formula; symmetry; method; atomic volume [A^3/atom]
tetragonal Zn2CuRu; P4/mmm; MACE-MPA-0 (machine-learned potential); 13